First-principles data

Formula  System  Theory  Remark  Isotropic ²⁹Si hyperfine coupling a [MHz]  Axial ²⁹Si hyperfine coupling b (A∥ = a + 2b) [MHz]
4H-SiC  silicon–carbon defect pair (SiC–CSi), 4H polytype, charge +1, spin 1/2, on the hexagonal site of C and the quasi-cubic site of Si, about Cs symmetry, nucleus: Si with 1 C at 1.84 Å and 3 Si at 2.21 to 2.27 Å, part of the defect and with the most spin  PBEsol on HSE06 geometries  the isotropic part lacks core polarization  -23.7  -36.4
diamond cubic Si  sulfur–nitrogen defect pair (SSi–NSi), charge 0, spin 1/2, about C3v symmetry, nucleus: Si with 1 S at 2.31 Å and 3 Si at 2.33 to 2.35 Å, with the most spin, mean of 3 alike  PBEsol on HSE06 geometries  the cell is far too small for this state; sensitive to the k-mesh; the isotropic part lacks core polarization  -12.8  -4.98